Simulation summary

According to r²SCAN, the Pd_Pt defect (site 2 of 3) in Pt5Cu3 (R-3m, No. 166) (Pd doping level: 20%) has an a-axis length of 5.439 Å, a unit-cell parameter c of 13.12 Å, a mean dopant–neighbour distance over the 12 closest atoms of 2.706 Å and a ΔV_atom/V_atom of -0.434 %.